Calculated properties

Bi1 Br1 Ca4 Te2 (I4/mmm) by DFT-PBEsol (remark: doubtful) -> CBM effective mass 0.35 m0